DFT results

When n-type conduction in Cd₃MgTe₄ [I4̄2m] is calculated with HSE06 + spin-orbit coupling, the Seebeck coefficient at 600 K and a carrier concentration of 1e+18 cm⁻³ is -324 uV/K, the Seebeck coefficient at 600 K and a carrier concentration of 1e+19 cm⁻³ is -146 uV/K and the Seebeck coefficient at 600 K and a carrier concentration of 1e+20 cm⁻³ is -45 uV/K.

We ran r²SCAN + spin-orbit coupling on hole carriers in TeOF₂ [P2₁] and found that its Seebeck coefficient at 600 K and a carrier concentration of 1e+18 cm⁻³ is 729 uV/K, its Seebeck coefficient at 600 K and a carrier concentration of 1e+19 cm⁻³ is 531 uV/K, its Seebeck coefficient at 600 K and a carrier concentration of 1e+20 cm⁻³ is 334 uV/K and its Seebeck coefficient at 600 K and a carrier concentration of 1e+21 cm⁻³ is 149 uV/K.